P42/nmc tetragonal Hf₀.₂₅Zr₀.₇₅O₂ containing 6.25% silicon on the metal sites, σ = 0, single SQS configuration, Zr₂₃Hf₇Si₂O₆₄ | r²SCAN+rVV10 | mean Bader charge on Si atoms: 3.30 e | mean Bader charge on Zr atoms: 2.70 e | mean Bader charge on Hf atoms: 2.74 e | mean Bader charge on O atoms: -1.37 e